First-principles data

crystal  case  functional  remark  lower limit of log10 of the uptake rate on Cu(111) over that on SiO2 (150 °C)  lower limit of log10 of the uptake rate on Cu(111) over that on SiO2 (250 °C)  upper limit of log10 of the uptake rate on Cu(111) over that on SiO2 (150 °C)  upper limit of log10 of the uptake rate on Cu(111) over that on SiO2 (250 °C)
clean copper (111) versus OH-terminated amorphous SiO<sub>2</sub> (4.1 OH/nm²)  initial uptake of (cyclopentadienyl)trimethoxohafnium after the inhibitor (dimethylamino)trimethylsilane (100 Pa; a layer with a one-molecule gap in each cell wherever it stays), precursor pressure of 10 Pa  transition-state theory on optB88-vdW//r2SCAN+rVV10 (no better than guessing on published processes)  r2SCAN+rVV10 missed its lab check on sticking probabilities; first steps on ideal surfaces, not a film's selectivity; one patch of a glass that a learned potential made; the limits are for a further step that takes 1 s or no time; the slab has a lower form; this approach missed its lab check on selectivity; uptake on SiO2 is rough  -5.9  -7.2  -4.2  -3.6